Simulation summary

Q: What does the spin-polarised Bethe-Salpeter equation (on G0W0's levels from HSE06) give for Al₂VO₄ [P4₁22]?
A: The energy of the lowest d-d exciton by the Bethe-Salpeter equation is 1.53 eV.